First-principles data

hexagonal LaBr3, S_{Br}, 1 in 18 | r2SCAN meta-GGA | total spin moment ms of the cell 1 μB | maximum site-projected spin moment 0.497 μB
TiSnS4 (space group P3m1), neutral Sn vacancy (site 2 of 2), 36-atom cell | PBEsol+SOC (remark: doubtful: the moment doesn't fit the electron count, so bands are partly filled on this k-mesh) | total spin moment ms of the cell 0.749 μB | maximum site-projected spin moment 0.062 μB | magnitude of the largest atomic orbital magnetic moment 0.000 μB
RbBrCl2 (space group R-3m), Va_{Cl} (q = 0), 48-atom cell | DFT (PBEsol) | total spin moment ms of the cell 1 μB | maximum site-projected spin moment 0.457 μB
Cd5Zn3S7Se (space group P3m1), Va_{Cd} (q = 0) (site 3 of 5), 48-atom cell | DD-r²SCANH (remark: doubtful) | total spin moment ms of the cell 0.000 μB | maximum site-projected spin moment 0.141 μB
scheelite-type BaWO4 (space group I41/a), Re_{W}, 1 in 4 | mBEEF | total spin moment ms of the cell 1 μB | maximum site-projected spin moment 0.646 μB
CaMn2SnO6 (space group R3), In_{Sn}, 1 in 4 | MS-PBEl | total spin moment ms of the cell 31 μB | maximum site-projected spin moment 4.047 μB
CuZnF5 (space group C2/c), Va_{F} (q = 0) (site 1 of 3), 28-atom cell | HLE16 (remark: not the ground state) | total spin moment ms of the cell 4.998 μB | maximum site-projected spin moment 0.881 μB
Mg2CuTeO6 (space group P1), Va_{O} (q = 0) (site 1 of 6), 30-atom cell | PBEsol+U | total spin moment ms of the cell 3 μB | maximum site-projected spin moment 0.707 μB